Q: What does r2SCAN+U give for monoclinic Li2NiP2O7 in P2_1, monoclinic?
A: The magnetic moment per atom is 0.00 μB per atom.

Task: estimate the DFT-PBEsol result for Ti3Sn in Pm-3m.
Answer: magnetic moment per atom 0.00 μB per atom

Task: estimate the DFT-r2SCAN result for trigonal Ba3ZrNb2O9 in P-3m1, trigonal (remark: the magnetic order is undecided).
Answer: magnetic moment per atom 0.03 μB per atom

Task: estimate the DFT-r2SCAN result for orthorhombic Cu7Ag in Pmmm, orthorhombic.
Answer: magnetic moment per atom 0.00 μB per atom

Q: What does DFT-r2SCAN give for hexagonal Ti8AlC4 in P6_3/mmc, hexagonal?
A: The magnetic moment per atom is 0.00 μB per atom.

Q: What does DFT-r2SCAN give for monoclinic La2PtZn in P2_1/m, monoclinic?
A: The magnetic moment per atom is 0.00 μB per atom.

Task: estimate the DFT-r2SCAN result for cubic CaIn in Pm-3m, cubic.
Answer: magnetic moment per atom 0.00 μB per atom

Task: estimate the DFT-r2SCAN result for SrCa3Pt in Cmmm.
Answer: magnetic moment per atom 0.00 μB per atom

Task: estimate the DFT-r2SCAN result for inverse spinel Mg2SnO4 in Imma.
Answer: magnetic moment per atom 0.00 μB per atom

Task: estimate the DFT-HSE06 result for monoclinic ZrV3O9 in Cc, monoclinic (remark: the magnetic order is undecided).
Answer: magnetic moment per atom 0.08 μB per atom

Q: What does DFT-r2SCAN give for orthorhombic Y4Ni2Zn3 in Cmmm, orthorhombic?
A: The magnetic moment per atom is 0.00 μB per atom.

Q: What does DFT-r2SCAN give for NiGaSn in F-43m?
A: The magnetic moment per atom is 0.00 μB per atom.

Q: What does DFT-r2SCAN give for orthorhombic TbIrSi in Pnma, orthorhombic (remark: 4f moments left out)?
A: The magnetic moment per atom is 0.00 μB per atom.

Task: estimate the DFT-PBEsol result for TiCrC2 in R-3m.
Answer: magnetic moment per atom 0.00 μB per atom

Q: What does DFT-r2SCAN give for orthorhombic MnB4 in Pnnm, orthorhombic?
A: The magnetic moment per atom is 0.00 μB per atom.

Q: What does DFT-r2SCAN give for RbCu2S3 in C2/m?
A: The magnetic moment per atom is 0.00 μB per atom.

Q: What does r2SCAN+U give for triclinic Li4V3OF11 in P1, triclinic?
A: The magnetic moment per atom is 0.00 μB per atom.

Task: estimate the r2SCAN+rVV10 result for tetragonal Bi2OSe2 in P4/nmm, tetragonal.
Answer: magnetic moment per atom 0.00 μB per atom

Task: estimate the DFT-r2SCAN result for orthorhombic AlTeI in Pnnm, orthorhombic.
Answer: magnetic moment per atom 0.00 μB per atom

Q: What does DFT-HSE06 give for triclinic Sr2MoO5 in P1, triclinic?
A: The magnetic moment per atom is 0.00 μB per atom.

Q: What does DFT-r2SCAN give for monoclinic Na3InZrSiO4(PO4)2 in Cc, monoclinic?
A: The magnetic moment per atom is 0.00 μB per atom.

Q: What does DFT-r2SCAN give for hexagonal CaMn6Sn6 in P6/mmm, hexagonal?
A: The magnetic moment per atom is 0.00 μB per atom.

Q: What does r2SCAN+rVV10 give for hexagonal CaNi2Al in P6_3/mmc, hexagonal?
A: The magnetic moment per atom is 0.00 μB per atom.

Task: estimate the DFT-r2SCAN result for tetragonal Mg4ZnO5 in I4/m, tetragonal.
Answer: magnetic moment per atom 0.00 μB per atom